Calculated properties

- NbCu2Al (space group P4/mmm): MACE-MPA-0 (machine-learned potential) volume 14 Å³/atom
- ZrNb2Mn (space group P4/mmm): DFT-PBEsol volume 17 Å³/atom